Calculated properties

Within DFT (LDA), Sc3Pb (space group P63/mmc) (remark: doubtful: it includes the strain energy of another functional's geometry) is found to have a formation energy per atom of -0.34 eV/atom. CaSn2Se3 (space group P-3m1) was studied in DFT (LDA), where its formation energy per atom equals -0.96 eV/atom. Ga$_{2}$InNSb$_{2}$ (space group Imm2) was studied in optB86b-vdW, where its formation energy per atom equals -0.05 eV/atom. Within DFT (PBEsol), BaSrCu (space group I4mm) is found to have a formation energy per atom of 0.05 eV/atom.